Computed values

[SCAN+rVV10] InCu3Mg4 [P4/mmm, #123]: V/N = 16 Å^3/atom
[DFT-HSE06] Ag2Sr2Se3 [C2/m, #12]: V/N = 26 Å^3/atom
[AM05] Cs2Sb2STe2Se [P1]: V/N = 44 Å^3/atom
[DFT-r2SCAN] ScYO3 [Imma, #74]: V/N = 13 Å^3/atom